Computed values

## RuSr2O3Br (space group Pmc21, orthorhombic)
r2SCAN+rVV10 results
remark: the magnetic order is undecided
magnetic moment: 0.14 μB per atom

## K4CdZnS4 (space group I-4)
r2SCAN+rVV10 results
magnetic moment: 0.00 μB per atom

## copper(I) orthovanadate (space group I-42m, tetragonal)
HSE06 results
magnetic moment: 0.00 μB per atom

## Cs2MgSn (space group P3121)
r2SCAN results
magnetic moment: 0.00 μB per atom

## ThNa2S3 (space group C2/c, monoclinic)
HSEsol results
magnetic moment: 0.00 μB per atom

## CuFe3Ti4 (space group Im-3m, cubic)
r2SCAN results
magnetic moment: 0.05 μB per atom

## Pt5GeSi (space group P4/mmm, tetragonal)
r2SCAN results
magnetic moment: 0.00 μB per atom

## Ag2CsP (space group I41/amd, tetragonal)
HSE06 results
magnetic moment: 0.00 μB per atom

## ordered Ba0.2Sr0.8O (space group C2/m, monoclinic)
HSEsol results
magnetic moment: 0.00 μB per atom

## Pt2U3Si4 (space group P-62m, hexagonal)
r2SCAN results
remark: the magnetic order is undecided
magnetic moment: 0.30 μB per atom

## FeTiTe (space group F-43m)
r2SCAN results
magnetic moment: 0.00 μB per atom

## CsTl2F3 (space group P-3m1)
r2SCAN results
magnetic moment: 0.00 μB per atom

## RuFe2ZnO6 (space group R3, rhombohedral)
r2SCAN results
remark: the magnetic order is undecided
magnetic moment: 0.20 μB per atom

## CuMg9O10 (space group C2/m)
r2SCAN results
magnetic moment: 0.00 μB per atom

## cubic sodium tetraselenoantimonate (space group I-43m, cubic)
r2SCAN+rVV10 results
magnetic moment: 0.00 μB per atom

## LuInF6 (space group Fm-3m)
PBE0 results
magnetic moment: 0.00 μB per atom